Simulation summary

Crystal; Symmetry; Theory; Formation energy [eV per atom]
TiTa2Al2; P4/mbm; mBEEF; -0.19